Computed values

At the HSE06 level, a pair made of Si on the Hf site and an O self-interstitial in monoclinic hafnium oxide (space group P2₁/c) (charge -1, spin 1/2, about C1 symmetry, nucleus: Hf with 7 O at 2.06 to 2.20 Å, 2.14 Å from the atom with the most spin) (remark: this charge is never the stable one; the isotropic part lacks core polarization) shows a hafnium-177 hyperfine interaction tensor eigenvalue closest to zero of -7.33 MHz, an intermediate-magnitude principal value of the ¹⁷⁷Hf hyperfine tensor of -8.97 MHz and a ¹⁷⁷Hf principal hyperfine coupling constant (largest in magnitude) of -10.0 MHz.